Calculated properties

- a-In–Ga–Zn–O with cation ratio In:Ga:Zn = 4:1:1, O atom (bonded to 1 In and 2 Zn; 3.85 Å from the defect) at an O vacancy (charge +2; the missing O was bonded to 2 In and 2 Zn; nearest metals In at 2.0 Å, Zn at 2.4 Å, In at 2.7 Å, Zn at 2.8 Å and In at 3.4 Å): DFT (r2SCAN) (remark: such values missed their lab check; a learned potential made the glass; includes a lasting rearrangement of the glass) electric quadrupole coupling constant C_Q of the O-17 nucleus 4.54 MHz, asymmetry ηQ of the quadrupole coupling tensor 0.45
- a-InGaO (In:Ga = 3:1), O atom (bonded to 4 In; 3.91 Å from the defect) at interstitial H (charge +1; as a hydroxyl; nearest metals In at 2.4 Å, Ga at 2.6 Å, In at 2.7 Å, In at 2.9 Å and Ga at 3.2 Å): LAK on r²SCAN geometries (remark: such values missed their lab check; a learned potential made the glass) electric quadrupole coupling constant C_Q of the O-17 nucleus 2.08 MHz
- a-InGaZnO4 model prepared by cooling at 3 K/ps, O atom (bonded to 1 In and 2 Ga at 1.83 to 2.11 Å), defect-free, quenched sample 8: r²SCAN with semicore states (remark: such values missed their lab check; a learned potential made the glass; the sign means little, as η is near 1) electric quadrupole coupling constant C_Q of the O-17 nucleus -3.99 MHz
- a-In–Ga–Zn–O with cation ratio In:Ga:Zn = 1:1:2, O atom (bonded to 3 In; 3.34 Å from the defect) at an O vacancy (charge 0; the missing O was bonded to 1 In, 1 Ga and 2 Zn; nearest metals Zn at 1.6 Å, Zn at 1.7 Å, In at 2.1 Å, Ga at 2.9 Å and Ga at 3.7 Å): LAK on r²SCAN geometries (remark: such values missed their lab check; a learned potential made the glass; includes a lasting rearrangement of the glass) electric quadrupole coupling constant C_Q of the O-17 nucleus 2.99 MHz
- a-In–Ga–Zn–O with cation ratio In:Ga:Zn = 5:1:6, O atom (bonded to 4 Zn; 2.75 Å from the defect) at interstitial H (charge +1; as a hydroxyl; nearest metals Zn at 2.5 Å, Zn at 2.6 Å, In at 2.6 Å, In at 2.6 Å and In at 2.8 Å): LAK on r²SCAN geometries (remark: such values missed their lab check; a learned potential made the glass) electric quadrupole coupling constant C_Q of the O-17 nucleus -2.63 MHz
- amorphous In-Ga-Zn oxide (In:Ga:Zn = 2:2:1), O atom (bonded to 2 In and 1 Ga; 1.65 Å from the defect) at interstitial H (charge -1; as a hydroxyl; nearest metals In at 2.6 Å, Ga at 2.7 Å, In at 2.8 Å, In at 2.9 Å and In at 2.9 Å): LAK on r²SCAN geometries (remark: such values missed their lab check; a learned potential made the glass; the structure isn't a minimum in HSE06; metals trap two of the electrons, and in HSE06 such forms are almost never as stable as charge +1; includes a lasting rearrangement of the glass) electric quadrupole coupling constant C_Q of the O-17 nucleus -4.04 MHz
- a-In–Ga–Zn–O with cation ratio In:Ga:Zn = 2:1:1, O atom (bonded to 3 In and 1 Ga; 2.43 Å from the defect) at an O vacancy (charge +2; the missing O was bonded to 2 In, 1 Ga and 1 Zn; nearest metals Zn at 2.2 Å, Ga at 2.4 Å, In at 2.4 Å, In at 2.6 Å and Zn at 3.5 Å): HSE06 on r²SCAN geometries (remark: such values missed their lab check; a learned potential made the glass) electric quadrupole coupling constant C_Q of the O-17 nucleus 4.51 MHz
- a-In–Ga–Zn–O with cation ratio In:Ga:Zn = 2:3:1, O atom (bonded to 1 In and 2 Ga at 1.79 to 2.14 Å), defect-free, quenched sample 2: LAK on r²SCAN geometries (remark: such values missed their lab check; a learned potential made the glass) electric quadrupole coupling constant C_Q of the O-17 nucleus 5.17 MHz